Calculated properties

According to DFT-HSE06, NaCl-type PuP has a mean density of states in a window of roughly ±0.4 eV centred on E_F of 1.069 states/eV per atom, a spin polarisation near the Fermi level of 96.94 % and a largest atomic spin magnetic moment of 4.660 μ_B. In the lab, it shows an ordered moment of 0.71 μB (for Pu).

According to HSE12s, IrZrP in Pnma has a mean density of states in a window of roughly ±0.4 eV centred on E_F of 0.163 states/eV per atom.

At the DFT-r2SCAN level, CuAg3Pd4 in C2/m shows a mean density of states in a window of roughly ±0.4 eV centred on E_F of 0.502 states/eV per atom.

At the DFT-PBEsol level, the point defect Ag_Cu in CuRhMg2Ba4 in P-6m2 (1 in 4) shows a mean density of states in a window of roughly ±0.4 eV centred on E_F of 0.878 states/eV per atom.

At the vdW-DF3-opt2 level, the point defect v_Si⁰ in B2 OsSi (32-atom cell) shows a mean density of states in a window of roughly ±0.4 eV centred on E_F of 0.374 states/eV per atom.

At the DFT-HSE06 level, Y2MgS3 in P-3m1 (remark: doubtful) shows a mean density of states in a window of roughly ±0.4 eV centred on E_F of 0.211 states/eV per atom.

According to DFT-r2SCAN, the point defect Li_Cu (next to 2 Cu and 10 Pd) in Cu3Pd5 in Cmmm (1 in 12) has a mean density of states in a window of roughly ±0.4 eV centred on E_F of 0.813 states/eV per atom.

According to DFT-r2SCAN, the point defect As_Ge (site 6 of 6) in SnSi6CGe6 in Cm (1 in 18) has a mean density of states in a window of roughly ±0.4 eV centred on E_F of 0.058 states/eV per atom.

According to DFT-HSE06, the point defect Zn_Cu in SnIn2CuAu2 in P-4m2 (1 in 4) has a mean density of states in a window of roughly ±0.4 eV centred on E_F of 0.309 states/eV per atom.

At the TM level, ordered Hf0.5Zr0.5I2Cl in C2 (remark: doubtful) shows a mean density of states in a window of roughly ±0.4 eV centred on E_F of 0.525 states/eV per atom.

At the r2SCAN+rVV10 level, the point defect Fe_Nb in TaNb2VO8 in P2/m (1 in 4) shows a mean density of states in a window of roughly ±0.4 eV centred on E_F of 0.214 states/eV per atom, a spin polarisation near the Fermi level of 35.13 %, a net μ_spin per cell of 9.081 μ_B and a largest atomic spin magnetic moment of 3.532 μ_B.

According to DFT-r2SCAN, the point defect Pb_In (site 3 of 5) in In5N3P2 in Cm (1 in 15) has a mean density of states in a window of roughly ±0.4 eV centred on E_F of 0.102 states/eV per atom.